Computed values

Task: estimate the DFT (r2SCAN) result for Nb15Al3Sn2 in P2/m.
Answer: magnetic moment per atom 0.00 μB per atom

Task: estimate the DFT (r2SCAN) result for GdScV2Ge2 in I4mm.
Answer: formation enthalpy -0.64 eV per atom

Q: What does DFT (r2SCAN) give for Ga2IrO5 in C2/c?
A: The mass density is 8.27 g/cm³, the E_hull (compound itself excluded from the hull) is 87 meV/atom and the cohesive energy is 4.95 eV per atom.

Task: estimate the DFT (r2SCAN) result for the (2-1-13) surface of BaBiPdNbO6 in R3 (remark: may be polar).
Answer: surface energy per unit area 0.74 J/m²